First-principles data

r2SCAN meta-GGA gives the (0001) surface of BaCu2Si (P63/mmc) a surface energy of 0.78 J/m².
DFT (PBEsol) gives the (1 0 0) surface plane of In5Rh3SiTe (Fmm2) a work function of 4.20 eV.